Calculations on the (001) facet of orthorhombic Ni₂CoMo [Cmcm, No. 63] (thickness t = 6.2 Å) with HSE06 yield an electronic DOS in a window of about ±0.2 eV centered on the Fermi energy of 0.495 states/eV per atom.
With PBEsol, we obtain for a (110) film of La8PtAu2 (about 10 Å thick (on the ordered crystal's own axes), with Lu for the outermost La) an electronic DOS in a window of about ±0.2 eV centered on the Fermi energy of 1.322 states/eV per atom.
Calculations on the neutral Te vacancy (site 1 of 4) in monoclinic AsTe₂ [P2₁, No. 4] (36-atom supercell) with HSE06+D3(BJ) yield a calculated widest DOS gap near the Fermi level EF of 0.346 eV and a calculated occupied-unoccupied gap of 0.346 eV.
Calculations on cubic AlAu₂ [Fm3̄m, No. 225] with HSE03 yield an electronic DOS in a window of about ±0.2 eV centered on the Fermi energy of 0.302 states/eV per atom and an average Fermi velocity of 14.59 10⁵ m/s.